YNiF5 in C2/c, no. 15 | DFT-r2SCAN (remark: not the ground state) | magnetic moment 0.3 Bohr magnetons per atom
Dy2AuAl6Si4 in R-3m, no. 166 | v2-sregTM (remark: not the ground state) | magnetic moment 0.7 Bohr magnetons per atom
UNi2Sn in Fm-3m, no. 225, (1 1 0) slab, 6.8 Å film | DFT-PBEsol | magnetic moment 0.4 Bohr magnetons per atom
Nb4CrN5 in I4/m, no. 87, (0 0 1) slab, 4.3 Å film | r²SCAN+rVV10 | magnetic moment 0.3 Bohr magnetons per atom
Ti5Co3Al2 in P4/mmm, (101) surface, 11.3 Å film | DFT-r2SCAN (remark: doubtful: two programs disagree under PBEsol) | magnetic moment 0.4 Bohr magnetons per atom
Fe7Ni in P4/mmm, no. 123 | WC | magnetic moment 2.1 Bohr magnetons per atom
VO2 in I4/m, no. 87, (1 0 0) slab, 15.0 Å film | DFT-r2SCAN | magnetic moment 0.3 Bohr magnetons per atom
PtNi2, slab cut parallel to the (010) plane, about 11 Å thick, with Fe for the outermost Ni | DFT (LDA) | magnetic moment 1.0 Bohr magnetons per atom
BaSr2RhO5 in Immm, no. 71, (1 0 0) slab, 7.6 Å film | DFT-r2SCAN | magnetic moment 0.1 Bohr magnetons per atom
NiCu in C2/m, no. 12 | DFT (LDA) | magnetic moment 0.1 Bohr magnetons per atom
Fe2Pt3Ni in P4/mmm, no. 123 | HISS (remark: doubtful: the run may have ended in a false, metastable or unconverged electronic or spin state) | magnetic moment 1.4 Bohr magnetons per atom
LaIrCoO6 in P312, no. 149 | DFT-HSE06 | magnetic moment 0.3 Bohr magnetons per atom
Cr4AgZnTe8 in F-43m, no. 216 | MS0 | magnetic moment 0.8 Bohr magnetons per atom
MgMnGe, slab cut parallel to the (100) plane, about 8 Å thick, with Ga for the outermost Mg | DFT (LDA) | magnetic moment 0.9 Bohr magnetons per atom
NpOs2Si2 in I4/mmm, no. 139, (1 0 0) slab, 4.1 Å film | DFT-r2SCAN (remark: doubtful) | magnetic moment 0.5 Bohr magnetons per atom
CoCu3 in P-6m2, no. 187, (11-20) slab, 7.5 Å film | DFT-HSE06 | magnetic moment 0.5 Bohr magnetons per atom
NiAu3 in P4/mmm, no. 123, (1 1 0) slab, 4.1 Å film | DFT-r2SCAN | magnetic moment 0.3 Bohr magnetons per atom
CoPd5 in Cmmm, (100) surface, 5.7 Å film | DFT-r2SCAN | magnetic moment 0.6 Bohr magnetons per atom
GdPd2Si3 in P6/mmm | SOGGA | magnetic moment 1.1 Bohr magnetons per atom
Nb2MoCo in Fm-3m, no. 225, (1 1 0) slab, 8.8 Å film | DFT (LDA) | magnetic moment 0.1 Bohr magnetons per atom
Ru2Co in P-6m2, no. 187, (11-20) slab, 7.9 Å film | BLYP | magnetic moment 0.6 Bohr magnetons per atom
CaNi2O5 in Pmmn, no. 59, (1 0 0) slab, 3.6 Å film | DFT-r2SCAN | magnetic moment 0.2 Bohr magnetons per atom
Ba2EuReO6 in Fm-3m, no. 225, (1 1 0) slab, 6.0 Å film | DFT-HSE06 (remark: not the ground state) | magnetic moment 0.8 Bohr magnetons per atom
Ti2NiAl3 in P63/mmc, no. 194 | r²SCAN+SOC | magnetic moment 0.4 Bohr magnetons per atom